Calculated properties

(101) surface of α-cristobalite SiO2 with 4.9 Q³ silanols per nm², reaction O-Pd(acac)* + H2 → O-PdH* + Hacac (co-reactant's ligand exchange; following O-H* + Pd(acac)2 → O-Pd(acac)* + Hacac; the grafted Pd is bonded to one O and one OH of the surface), simulation cell of area 1.63 nm²
functional: r2SCAN+rVV10
highest occupied level of the slab relative to the vacuum level before the reaction: -5.84 eV
pre-reaction slab LUMO (vs. vacuum): -3.20 eV
Δμ_z per cell at the TS relative to the surface before reaction (z along the outward normal): -0.22 e Å
Hirshfeld charge at the TS geometry of the Pd atom taking part in the reaction: 0.57 e

hydrogen-terminated germanium (110) with one Ge-H bond per top-layer atom, etch step (*Ge)(*GeH)2GeH + Br(g) → (*Ge)(*GeH)2Ge• + HBr(g) (Br• taking H), in-plane cell area of 1.36 nm²
functional: r2SCAN+rVV10
remark: its k-points omit Γ, so the gap may be too wide
highest occupied level of the slab relative to the vacuum level before reaction: -4.97 eV
E_LUMO (slab, before reaction, vs. vacuum): -2.84 eV